Computed values

## gaseous AsH(NEtMe)2⁻, doublet, anion of: bis(ethylmethylamino)arsine
ωB97X-D3(BJ) results
remark: the ion is at best metastable
center–ligand internuclear distance R(As–H): 1.529 Å
center–ligand internuclear distance R(As–N): 2.056 Å
H–As–N angle: 84 deg
N–As–N angle: 153 deg

## gaseous AsH(NEt2)2, name: bis(diethylamino)arsine
ωB97X-D3(BJ) results
center–ligand internuclear distance R(As–H): 1.524 Å
center–ligand internuclear distance R(As–N): 1.840 Å
smallest ∠(H–As–N): 93 deg
widest H–As–N angle: 94 deg
N–As–N angle: 110 deg